Simulation summary

r²SCAN gives N on P's site next to S on P's site in zinc-blende InP (F-43m) (charge +1, atom: N with 4 In at 2.22 to 2.27 Å, part of the defect) a Bader charge of N (ground state) of -1.26 e.
r2SCAN on r2SCAN+rVV10 geometries predicts that an N atom (in C9H24N3Zr; bonded to 2 C and Zr; accepting an H bond from O; one of 3 alike) of the adsorbed product of the step O-H* + Zr(NEtMe)4 → O-Zr(NEtMe)3* + HNEtMe on hydroxylated hexagonal La₂O₃(0001) (10.0 OH/nm²) (surface coverage 0.83 nm⁻²) (remark: one of several forms of this termination; the surface is metastable, as it has a lower form; the product may have lower forms) has a Bader charge of N (ground state) of -1.30 e and a range of the initial-state N 1s shifts over the like atoms (highest less lowest) of 0.16 eV.